Calculated properties

| crystal | symmetry | functional | ΔE relative to the WZ phase [meV atom⁻¹] |
|---|---|---|---|
| BeO | Fm-3m | PET-OMAD-S (machine-learned potential) | 427.0 |
| zinc telluride | - | PBEsol | -6.01 |